First-principles data

With r2SCAN+rVV10, we obtain for NbRbSe3 [Cmc2_1] a current spin polarization P (majority minus minority) of 0.00 %, a root mean square Fermi velocity of 1.81 10⁵ m/s, a smallest principal plasma frequency of 0.39 eV, a ρ × λ of 439.7 10⁻¹⁶ Ω m², a resistivity × electron MFP, best axis of 287.7 10⁻¹⁶ Ω m² and a ρ0λ along the worst transport axis of 607.1 10⁻¹⁶ Ω m². With DFT-r2SCAN, we obtain for Al2Cu3Pd4 [P-3m1] a current spin polarization P (majority minus minority) of 0.00 %, a smallest principal plasma frequency of 3.94 eV, a maximum plasma frequency over all directions of 6.77 eV, a ρ × λ of 13.9 10⁻¹⁶ Ω m², a resistivity × electron MFP, best axis of 10.9 10⁻¹⁶ Ω m² and a ρ0λ along the worst transport axis of 30.2 10⁻¹⁶ Ω m². Calculations on Zr4CoAg [P4/mmm] with DFT-r2SCAN yield a current spin polarization P (majority minus minority) of 0.00 %, a smallest principal plasma frequency of 1.90 eV, a maximum plasma frequency over all directions of 3.65 eV, a ρ × λ of 21.0 10⁻¹⁶ Ω m², a resistivity × electron MFP, best axis of 15.7 10⁻¹⁶ Ω m² and a ρ0λ along the worst transport axis of 65.3 10⁻¹⁶ Ω m². Calculations on InRh3Ca2 [R-3m] with DFT-r2SCAN yield a current spin polarization P (majority minus minority) of 0.00 %, a smallest principal plasma frequency of 3.62 eV, a maximum plasma frequency over all directions of 4.24 eV, a ρ × λ of 16.3 10⁻¹⁶ Ω m², a resistivity × electron MFP, best axis of 15.1 10⁻¹⁶ Ω m² and a ρ0λ along the worst transport axis of 16.9 10⁻¹⁶ Ω m². With DFT-r2SCAN, we obtain for GaTa [P4/mmm] a current spin polarization P (majority minus minority) of 0.00 %, a smallest principal plasma frequency of 6.23 eV, a maximum plasma frequency over all directions of 6.75 eV, a ρ × λ of 10.2 10⁻¹⁶ Ω m², a resistivity × electron MFP, best axis of 9.2 10⁻¹⁶ Ω m² and a ρ0λ along the worst transport axis of 10.8 10⁻¹⁶ Ω m². Calculations on α-Al2BaGe2 with r2SCAN+rVV10 yield a current spin polarization P (majority minus minority) of 0.00 %, a root mean square Fermi velocity of 3.39 10⁵ m/s, a smallest principal plasma frequency of 0.50 eV, a ρ × λ of 236.3 10⁻¹⁶ Ω m², a resistivity × electron MFP, best axis of 138.8 10⁻¹⁶ Ω m² and a ρ0λ along the worst transport axis of 543.9 10⁻¹⁶ Ω m². With DFT-r2SCAN, we obtain for Pd2Nb [Immm] a current spin polarization P (majority minus minority) of 0.00 %, a smallest principal plasma frequency of 4.47 eV, a maximum plasma frequency over all directions of 7.07 eV, a ρ × λ of 8.5 10⁻¹⁶ Ω m², a resistivity × electron MFP, best axis of 6.1 10⁻¹⁶ Ω m² and a ρ0λ along the worst transport axis of 15.6 10⁻¹⁶ Ω m². With DFT-r2SCAN, we obtain for Ta2ScO6 [P321] a current spin polarization P (majority minus minority) of 77 %, a smallest principal plasma frequency of 0.95 eV, a maximum plasma frequency over all directions of 1.51 eV, a ρ × λ of 57.3 10⁻¹⁶ Ω m², a resistivity × electron MFP, best axis of 31.1 10⁻¹⁶ Ω m² and a ρ0λ along the worst transport axis of 98.9 10⁻¹⁶ Ω m². Calculations on Ru5V4Mg [P4/mmm] with DFT-r2SCAN yield a current spin polarization P (majority minus minority) of 12 %, a smallest principal plasma frequency of 1.59 eV, a maximum plasma frequency over all directions of 4.33 eV, a ρ × λ of 13.4 10⁻¹⁶ Ω m², a resistivity × electron MFP, best axis of 9.4 10⁻¹⁶ Ω m² and a ρ0λ along the worst transport axis of 77.3 10⁻¹⁶ Ω m². Calculations on VWNi6 [Pmm2] with DFT-r2SCAN yield a current spin polarization P (majority minus minority) of 0.00 %, a smallest principal plasma frequency of 2.08 eV, a maximum plasma frequency over all directions of 3.91 eV, a ρ × λ of 14.7 10⁻¹⁶ Ω m², a resistivity × electron MFP, best axis of 9.0 10⁻¹⁶ Ω m² and a ρ0λ along the worst transport axis of 27.8 10⁻¹⁶ Ω m². With DFT-r2SCAN, we obtain for InSc2C MAX phase a current spin polarization P (majority minus minority) of 0.00 %, a smallest principal plasma frequency of 0.62 eV, a maximum plasma frequency over all directions of 4.92 eV, a ρ × λ of 25.8 10⁻¹⁶ Ω m², a resistivity × electron MFP, best axis of 17.5 10⁻¹⁶ Ω m² and a ρ0λ along the worst transport axis of 548.2 10⁻¹⁶ Ω m². With DFT-r2SCAN, we obtain for Y4SbSe3 [R-3m] a current spin polarization P (majority minus minority) of 0.00 %, a smallest principal plasma frequency of 3.90 eV, a maximum plasma frequency over all directions of 4.76 eV, a ρ × λ of 18.3 10⁻¹⁶ Ω m², a resistivity × electron MFP, best axis of 16.4 10⁻¹⁶ Ω m² and a ρ0λ along the worst transport axis of 23.6 10⁻¹⁶ Ω m². Calculations on In4RhCa [Pmma] with DFT-r2SCAN yield a current spin polarization P (majority minus minority) of 0.00 %, a smallest principal plasma frequency of 3.06 eV, a maximum plasma frequency over all directions of 4.44 eV, a ρ × λ of 29.5 10⁻¹⁶ Ω m², a resistivity × electron MFP, best axis of 20.2 10⁻¹⁶ Ω m² and a ρ0λ along the worst transport axis of 41.5 10⁻¹⁶ Ω m². Calculations on YNi2Ga2 [P4/nmm] with r2SCAN+rVV10 yield a current spin polarization P (majority minus minority) of 0.00 %, a root mean square Fermi velocity of 4.66 10⁵ m/s, a smallest principal plasma frequency of 3.59 eV, a ρ × λ of 11.1 10⁻¹⁶ Ω m², a resistivity × electron MFP, best axis of 9.1 10⁻¹⁶ Ω m² and a ρ0λ along the worst transport axis of 19.9 10⁻¹⁶ Ω m². With DFT-r2SCAN, we obtain for Ti2Ge [P-62m] a current spin polarization P (majority minus minority) of 0.00 %, a smallest principal plasma frequency of 1.57 eV, a maximum plasma frequency over all directions of 3.96 eV, a ρ × λ of 21.1 10⁻¹⁶ Ω m², a resistivity × electron MFP, best axis of 9.2 10⁻¹⁶ Ω m² and a ρ0λ along the worst transport axis of 58.9 10⁻¹⁶ Ω m². With DFT-r2SCAN, we obtain for Ti4Ir3 [P-1] a current spin polarization P (majority minus minority) of 0.00 %, a smallest principal plasma frequency of 2.40 eV, a maximum plasma frequency over all directions of 2.81 eV, a ρ × λ of 22.1 10⁻¹⁶ Ω m², a resistivity × electron MFP, best axis of 19.5 10⁻¹⁶ Ω m² and a ρ0λ along the worst transport axis of 24.6 10⁻¹⁶ Ω m². With DFT-r2SCAN, we obtain for ZrGeSi [P-6m2] a current spin polarization P (majority minus minority) of 0.00 %, a smallest principal plasma frequency of 6.82 eV, a maximum plasma frequency over all directions of 6.99 eV, a ρ × λ of 8.4 10⁻¹⁶ Ω m², a resistivity × electron MFP, best axis of 8.3 10⁻¹⁶ Ω m² and a ρ0λ along the worst transport axis of 8.7 10⁻¹⁶ Ω m². Calculations on Nb2Se3 [P2_1/m] with r2SCAN+rVV10 yield a current spin polarization P (majority minus minority) of 0.00 %, a root mean square Fermi velocity of 2.53 10⁵ m/s, a smallest principal plasma frequency of 1.28 eV, a ρ × λ of 43.0 10⁻¹⁶ Ω m², a resistivity × electron MFP, best axis of 25.8 10⁻¹⁶ Ω m² and a ρ0λ along the worst transport axis of 69.7 10⁻¹⁶ Ω m². With r2SCAN+rVV10, we obtain for Ag6BaGe2 [P4/mmm] a current spin polarization P (majority minus minority) of 0.00 %, a root mean square Fermi velocity of 8.39 10⁵ m/s, a smallest principal plasma frequency of 4.97 eV, a ρ × λ of 16.5 10⁻¹⁶ Ω m², a resistivity × electron MFP, best axis of 16.2 10⁻¹⁶ Ω m² and a ρ0λ along the worst transport axis of 16.7 10⁻¹⁶ Ω m². Calculations on AlCuZr4 [I422] with DFT-r2SCAN yield a current spin polarization P (majority minus minority) of 0.00 %, a smallest principal plasma frequency of 2.12 eV, a maximum plasma frequency over all directions of 2.41 eV, a ρ × λ of 27.2 10⁻¹⁶ Ω m², a resistivity × electron MFP, best axis of 27.0 10⁻¹⁶ Ω m² and a ρ0λ along the worst transport axis of 27.7 10⁻¹⁶ Ω m². Calculations on GaNi2Y2 [Immm] with DFT-r2SCAN yield a current spin polarization P (majority minus minority) of 0.00 %, a smallest principal plasma frequency of 2.63 eV, a maximum plasma frequency over all directions of 4.91 eV, a ρ × λ of 14.8 10⁻¹⁶ Ω m², a resistivity × electron MFP, best axis of 10.7 10⁻¹⁶ Ω m² and a ρ0λ along the worst transport axis of 27.3 10⁻¹⁶ Ω m². With r2SCAN+rVV10, we obtain for NiAs-type NiTe [P63/mmc] a current spin polarization P (majority minus minority) of 0.00 %, a root mean square Fermi velocity of 5.48 10⁵ m/s, a smallest principal plasma frequency of 5.28 eV, a ρ × λ of 9.1 10⁻¹⁶ Ω m², a resistivity × electron MFP, best axis of 6.9 10⁻¹⁶ Ω m² and a ρ0λ along the worst transport axis of 10.8 10⁻¹⁶ Ω m². Calculations on Ba2Ga [C2/m] with DFT-r2SCAN yield a current spin polarization P (majority minus minority) of 0.00 %, a smallest principal plasma frequency of 1.35 eV, a maximum plasma frequency over all directions of 2.35 eV, a ρ × λ of 35.3 10⁻¹⁶ Ω m², a resistivity × electron MFP, best axis of 21.8 10⁻¹⁶ Ω m² and a ρ0λ along the worst transport axis of 57.6 10⁻¹⁶ Ω m². With DFT-r2SCAN, we obtain for PdSc [Fm-3m] a current spin polarization P (majority minus minority) of 0.00 %, a smallest principal plasma frequency of 5.46 eV, a maximum plasma frequency over all directions of 5.46 eV, a ρ × λ of 9.5 10⁻¹⁶ Ω m², a resistivity × electron MFP, best axis of 9.5 10⁻¹⁶ Ω m² and a ρ0λ along the worst transport axis of 9.5 10⁻¹⁶ Ω m².